Simulation summary

At the r2SCAN level, Ge2Si (No. 164) (remark: without LO-TO splitting) shows a highest zone-center phonon of 471 cm-1.